{"formula": "Bi2InSe4", "sg": "R-3m", "case": "free-standing 2D crystal, 1 layer thick", "xc": "rVV10", "energy of cleavage [J/m^2]": 0.44}
{"formula": "TiTa3O6", "sg": "R-3", "case": "neutral H interstitial, 40-atom cell", "xc": "DFT-PBEsol", "M_tot per cell [μ_B]": 1, "largest local spin magnetic moment μ_spin [μ_B]": 0.159}
{"formula": "Fe4Pt5", "sg": "I4/mmm", "xc": "EAM (force field)", "C44 [GPa]": 92.23, "maximum zone-centre vibrational frequency of the computational cell [cm⁻¹]": 279.3, "polycrystalline Poisson's ratio ν (Hill average)": 0.372, "polycrystalline longitudinal sound velocity [km/s]": 4.217, "polycrystalline shear wave velocity [km/s]": 1.905, "Debye temperature from elastic constants [K]": 271.8}
{"formula": "Sc2O2ClBr", "sg": "Pmm2", "case": "sheet, 3 layers", "xc": "r2SCAN+D3(BJ)", "remark": "doubtful", "ionization potential [eV]": 7.78}
{"formula": "Ge2Bi2S2Te3", "sg": "R3m", "case": "neutral tellurium vacancy (VTe) (next to 6 Bi), 36-atom cell, chemical potentials of the pure elements", "xc": "rVV10", "defect formation enthalpy ΔH_f [eV]": 1.61}
{"formula": "(0 0 1) BiZr2Sc surface", "sg": "Cmcm", "case": "8.5 Å thick film", "xc": "PET-OMat-S (machine-learned potential)", "surface energy per unit area [J/m^2]": 1.23}
{"formula": "(10-10) Ni3Co3V surface", "sg": "P63/m", "case": "11.4 Å thick film", "xc": "DFT-r2SCAN", "remark": "doubtful", "work function [eV]": 4.57}
{"formula": "PtCuAl", "sg": "F-43m", "case": "(110) surface, 4.1 Å film", "xc": "DFT-PBEsol", "surface energy per unit area [J/m^2]": 1.37}
{"formula": "Tl2CuAgCl6", "sg": "I4/mmm", "case": "neutral antisite thallium on the chlorine sublattice (TlCl) (site 2 of 2), calculated in a cell of 30 atoms", "xc": "DFT-r2SCAN", "average nearest-neighbor outward relaxation at the defect site [Å]": 0.153, "largest displacement magnitude among host-lattice atoms [Å]": 0.394}
{"formula": "Os2SrO6", "sg": "P-31m", "xc": "DFT-r2SCAN", "Hill-averaged shear modulus G_H [GPa]": 36.00, "VRH-averaged elastic modulus E [GPa]": 96.85, "C11 [GPa]": 216.0, "C12 [GPa]": 148.8, "C13 [GPa]": 65.81, "C33 [GPa]": 92.85}
{"formula": "Ta5NbMo6", "sg": "Immm", "case": "(001) surface, 6.8 Å film", "xc": "DFT-r2SCAN", "surface energy per unit area [J/m^2]": 3.01}
{"formula": "ScNbO4", "sg": "C2/c", "case": "(010) surface, 5.2 Å film", "xc": "GAM", "remark": "doubtful: the cells may differ in a second way, such as a distortion that only some of them made, so their differences needn't come from the stated change", "electron affinity χ [eV]": 2.88}
{"formula": "SnZrS2Te2", "sg": "P-3m1", "case": "neutral antisite sulfur on the tin sublattice (SSn), calculated in a cell of 24 atoms", "xc": "r2SCAN+D3(BJ)", "average nearest-neighbor outward relaxation at the defect site [Å]": -0.128, "largest displacement magnitude among host-lattice atoms [Å]": 0.135}
{"formula": "(10-10) GaIn2AgSc4 surface", "sg": "R-3m", "case": "4.2 Å thick film", "xc": "DFT-HSE06", "remark": "doubtful: it includes the strain energy of another functional's geometry", "surface energy per unit area [J/m^2]": 1.26}
{"formula": "Ra2ScPtO6", "sg": "Fm-3m", "case": "Ir substituting for Pt, 1 in 4", "xc": "DFT-HSE06", "remark": "doubtful: the cells may be in different spin or electronic states, so their differences needn't come from the stated change", "D(E) averaged from about 0.4 eV below to about 0.4 eV above E_F [states/eV per atom]": 0.179}
{"formula": "ZrTiO4", "sg": "P-421m", "case": "(100) surface, 4.7 Å film", "xc": "DFT (LDA)", "ionization potential [eV]": 8.02}
{"formula": "(1 0 0) Ni2FeNb surface", "sg": "I4/mmm", "case": "7.2 Å thick film", "xc": "HSEsol", "magnetic moment [μ_B/atom]": 0.60}
{"formula": "ZnCN2 (zinc cyanamide)", "sg": "C2", "case": "gallium incorporated on the carbon sublattice (GaC), substituted fraction x = 1/8", "xc": "DFT-HSE06", "cell parameter along the c axis [Å]": 5.535, "average distance from the dopant site to its 2 nearest neighbors [Å]": 1.756, "atomic volume change ΔΩ/Ω_0 [%]": 0.964}
{"formula": "Sn3S5Se", "sg": "P31m", "case": "free-standing 2D crystal, 1 layer thick", "xc": "r2SCAN+D3(BJ)", "remark": "doubtful", "ionization potential [eV]": 6.87}
{"formula": "(0 0 1) C54 titanium digermanide surface", "case": "10.9 Å thick film", "xc": "r2SCAN+rVV10", "work function [eV]": 4.17}
{"formula": "Fe3La2", "sg": "P-3m1", "xc": "PET-OMat-S (machine-learned potential)", "remark": "doubtful: it relaxed to a cell whose proportions differ from the given one's by over 8%", "C44 [GPa]": 22.59, "polycrystalline Poisson's ratio ν (Hill average)": 0.207}
{"formula": "LuRhSn", "sg": "P31m", "case": "neutral Lu-on-Rh antisite (next to 6 Lu and 3 Sn), 27-atom cell, from the pure elements", "xc": "r2SCAN+SOC", "remark": "doubtful: it includes the strain energy of another functional's geometry", "defect formation enthalpy ΔH_f [eV]": 2.69}
{"formula": "Cu3AgCo3", "sg": "R3m", "xc": "DFT-r2SCAN", "D(E) averaged from about 0.2 eV below to about 0.2 eV above E_F [states/eV per atom]": 0.555, "spin polarisation of the electronic states near the Fermi level [%]": -51.91, "largest local spin magnetic moment μ_spin [μ_B]": 1.960}
{"formula": "(1 0 1) Pd2PtMg3 surface", "sg": "P4/mmm", "case": "11.5 Å thick film", "xc": "vdW-DF-cx", "work function [eV]": 3.46}
{"formula": "Ga5IrU", "sg": "P4/mmm", "case": "aluminum incorporated on the gallium sublattice (AlGa) (12-fold site), substituted fraction x = 1/20", "xc": "CAM-B3LYP", "remark": "doubtful", "calculated widest gap in the density of states around E_F [eV]": 1.331, "calculated occupied-unoccupied gap [eV]": 1.331}
{"formula": "LaTiP2O8", "sg": "C2", "case": "N substituting for O (site 4 of 4), 1 in 32", "xc": "DFT-HSE06", "remark": "doubtful", "calculated widest gap in the density of states around E_F [eV]": 2.537}
{"formula": "rock-salt SnTe", "sg": "Fm-3m", "case": "I substituting for Te, 1 in 16", "xc": "DFT-HSE06", "remark": "doubtful: it includes the strain energy of another functional's geometry", "substitutional energy [eV]": 0.61}
{"formula": "Sn12SrNa10", "sg": "I-43m", "case": "neutral antisite sodium on the tin sublattice (NaSn), calculated in a cell of 46 atoms", "xc": "DFT-HSE06", "remark": "doubtful", "calculated widest gap in the density of states around E_F [eV]": 0.424, "calculated occupied-unoccupied gap [eV]": 0.424}
{"formula": "GeAs2Te4", "sg": "R-3m", "case": "gold incorporated on the germanium sublattice (AuGe), substituted fraction x = 1/4", "xc": "r2SCAN+rVV10", "calculated occupied-unoccupied gap [eV]": 0.000}
{"formula": "(1 0 0) CrBa2O3F surface", "sg": "P4/nmm", "case": "9.8 Å thick film", "xc": "r2SCAN+rVV10", "largest local spin magnetic moment μ_spin [μ_B]": 2.456}
{"formula": "(11-20) Al3Cu2Rh surface", "sg": "P-3m1", "case": "4.2 Å thick film", "xc": "DFT-HSE06", "work function [eV]": 4.77}
{"formula": "Cd2Hg2STe3", "sg": "R3m", "case": "(11-20) surface, 4.5 Å film", "xc": "r2SCAN+SOC", "remark": "doubtful: it includes the strain energy of another functional's geometry", "surface energy per unit area [J/m^2]": 0.15}